Computed values

* amorphous In-Ga-Zn oxide (In:Ga:Zn = 3:2:1), O atom (bonded to 3 In and 1 Ga at 2.05 to 2.20 Å), defect-free, quenched sample 7: LAK on r2SCAN geometries (remark: such values missed their lab check; a learned potential made the glass) ¹⁷O C_Q -1.95 MHz
* B-Ta2O5, B-for-O substitution, 8f Wyckoff site, 2 Ta neighbours at a mean 1.92 Å, elemental reservoirs: rev-vdW-DF2 with HSE06 band edges (remark: an unsure finite-size correction; not checked against measurements) formation energy with the Fermi level at midgap 0.74 eV, lowest-formation-energy charge state at midgap 5 e
* GaN, Sb-for-Ga substitution, charge state +2: r2SCAN + T-matrix (remark: not checked against measurements; the defect's scattering is probably a little low; a charged defect's resonance can depend on the cell's size) first (lowest) phonon-scattering resonance frequency, from phase shifts, whether sharp or broad 4.2 THz
* amorphous In-Zn oxide (In:Zn = 2:1), In atom (bonded to 5 O and 1 H; to 6 O without the defect; 1.94 Å from the defect) at an O vacancy holding two H (charge +2; as one H on metal and a hydroxyl; the missing O was bonded to 4 In; nearest metals In at 1.9 Å, In at 2.0 Å, In at 2.4 Å, In at 2.6 Å and In at 3.3 Å): HSE06 on r2SCAN geometries (remark: such values missed their lab check, which had only other elements; a learned potential made the glass; includes a lasting rearrangement of the glass) QCC C_Q for In-115 -224 MHz
* Langmuir–Hinshelwood step NH3* + Cl* → NH2* + HCl* on the (111) surface of Ir precovered with 7.8 Cl per nm², surface cell area 1.03 nm²: optB88-vdW//rev-vdW-DF2 (remark: not checked against measurements; the layer rearranges into a higher form than its reference, and a lower one may exist; the search may have missed a lower arrangement of the layer) surface reaction energy ΔE, each adsorbate in its own cell 1.47 eV
* amorphous In-Zn oxide (In:Zn = 1:5), Zn atom (bonded to 4 O; 3.82 Å from the defect) at an O vacancy holding two H (charge +2; as one H on metal and a hydroxyl; the missing O was bonded to 4 Zn; nearest metals Zn at 1.9 Å, Zn at 2.0 Å, Zn at 2.2 Å, Zn at 2.4 Å and Zn at 2.7 Å): DFT-r2SCAN (remark: not checked against measurements; a learned potential made the glass; without the cell's charged background, about 0.2 eV higher per unit of positive charge; with the core hole its sign may differ) initial-state Zn 1s binding energy relative to the average for zinc in the defect-free film 0.35 eV, ΔEB(Zn 1s, initial state) with respect to the same site in the defect-free cell -0.11 eV
* IrSi in Pnma, interstitial He, most favorable site, He coordination: 4 Si + 5 Ir, reference state: He(g): RPBE on rescaled r2SCAN geometries (remark: not checked against measurements) solution energy E_sol excluding zero-point energy 3.46 eV, dissolution energy with r2SCAN zero-point correction 3.60 eV
* elementary step CO2* → CO* + O* on NiSi(111) (Ni/Si termination) precovered with 8.6 CO nm⁻², surface cell area 1.16 nm²: r2SCAN+rVV10//rev-vdW-DF2 (remark: the same calculation in rev-vdW-DF2 missed its lab check on clean surfaces' barriers; the layer rearranges into a higher form than its reference, and a lower one may exist) barrier height from the adsorbed reactant to the transition state 0.49 eV
* gaseous MoO2((CH3)3CNH)I: ωB97X-D3(BJ) μ 4.96 D
* reactant complex of the gas-phase ligand exchange Co(tmeda)Cl2 + SiH2Cl2 → CoH(tmeda)Cl + SiHCl3, quartet; tmeda: tetramethylethylenediamine: ωB97M-V//ωB97X-D3(BJ) (remark: not checked against measurements) relative enthalpy at 298 K (vs. separated reactants) -24.9 kJ/mol
* amorphous phase of In-Ga-Zn-O with 3:1:1 cation stoichiometry, O atom (neighbours Zn at 1.94 Å (which has 4 O), Zn at 1.95 Å (5 O), In at 2.08 Å (6 O), In at 2.45 Å (6 O)), quenched, defect-free, sample ID 6, 1 eV broadening applied, energy calibrant: measured ZnO peak: r2SCAN with half a core hole (remark: such values missed their lab check; a learned potential made the glass) O K-edge absorption threshold (taken at a cross-section of 0.25 Mb) 531.36 eV, O K-edge XAS centroid (528–548 eV) 538.65 eV, position of the 1st of 4 absorption peaks at the O K edge 533.2 eV, energy of the 2nd of 4 peaks in the O K-edge XANES 535.4 eV, energy of the 3rd of 4 peaks in the O K-edge XAS spectrum 537.6 eV, oxygen K-edge absorption peak energy (4th of 4 peaks) 541.4 eV
* In2O3 in the amorphous state, In atom (neighbours O at 2.13, 2.13, 2.18, 2.26, 2.32 and 2.32 Å; nearest metal In at 3.17 Å; 3.32 Å from the defect) at an O vacancy (charge +2; the missing O was bonded to 4 In; nearest metals In at 2.1 Å, In at 2.3 Å, In at 2.6 Å, In at 2.7 Å and In at 3.3 Å): LAK ΔSCF on r2SCAN geometries (remark: not checked against measurements; a learned potential made the glass; without the cell's charged background, about 0.2 eV higher per unit of positive charge) In 3d core-level shift (CLS) from the mean In binding energy in the pristine film 0.43 eV
* vacant N site near the boundary between SiO2 and GaN(1-100), depth 6.2 Å in GaN from interface 1, 4 Ga nearest neighbours: TASK (remark: one site in one model; shallow levels aren't counted) preferred charge state in the p-type limit (Fermi level at the GaN VBM) 1 e, stable defect charge state at EF = EC of GaN -1 e
* BN in F-43m, defect pair of a Si-for-B substitution and a C-for-N substitution, charge +1, spin 1/2, about C3v symmetry, nucleus: N with 4 B at 1.56 to 1.58 Å, 2.43 Å from the atom with the most spin, mean of 3 alike: r2SCAN on HSE06 geometries (remark: probably depends on the cell's size; in a test radical the isotropic part was over 25% off the all-electron value) a_iso(¹⁴N) 5.24 MHz, nitrogen-14 anisotropic hyperfine parameter (A∥ − a)/2 3.63 MHz
* (10-10) face of AlN whose topmost Al atoms each carry one OH and whose topmost N atoms each carry one H, band of the antisymmetric N-C stretch of CH3 bonded to N (3 modes per cell) at the reacting site after the step O-H* + Hf(NMe2)4 → O-Hf(NMe2)3* + HNMe2, cell area 0.9 nm²: rev-vdW-DF2 (remark: the product may have lower forms) bond length averaged over the stretching bonds 1.452 angstrom
* cubic Y2O3 in Ia-3, Zn on Y's site, on the Y site with 6 O neighbours at a mean 2.28 Å, net spin 3 μB at charge +2 and 2 μB at charge +1, in a metastable form at charge +1: DFT-HSE06 (remark: the same atoms are lower as another defect; the spin is unsure; from an extrapolated curve; such values missed their lab check) lattice relaxation energy in charge state +2, starting from the relaxed structure of charge state +1 1.11 eV, SHR in charge state +2, from the geometry of charge state +1 41